According to r2SCAN, W5Ge3 [I4/mcm] (-2% biaxial strain in the (001) plane) has an ε_⊥ (normal to the (001) plane) of 2.175 %.

At the r2SCAN level, W5Ta [P4/mmm] (-2% biaxial strain in the (001) plane) shows an ε_⊥ (normal to the (001) plane) of 1.712 %.

At the r2SCAN level, Sr₂CuPd₃P₄ [P4̄m2] (-1.5% biaxial strain in the (001) plane) shows an ε_⊥ (normal to the (001) plane) of 1.504 %.

At the r2SCAN level, La₂Pt₂Pd₄B [I4/mmm] (-2% biaxial strain in the (001) plane) shows an ε_⊥ (normal to the (001) plane) of 2.248 %.

At the r2SCAN level, YSc2Pd3 [P4/mmm] (+1.6% biaxial strain in the (001) plane) shows an ε_⊥ (normal to the (001) plane) of -1.238 %.

At the r2SCAN level, VNi₃Se₄ [P4̄2m] (-1% biaxial strain in the (001) plane) shows an ε_⊥ (normal to the (001) plane) of 0.668 %.

At the r2SCAN level, ordered Sc₀.₆Ga₀.₄N [I4̄m2] (-1.2% biaxial strain in the (001) plane) shows an ε_⊥ (normal to the (001) plane) of 1.449 %.

At the r2SCAN level, V₅Ru₄Co [P4/mmm] (-1.5% biaxial strain in the (001) plane) shows an ε_⊥ (normal to the (001) plane) of 1.752 %.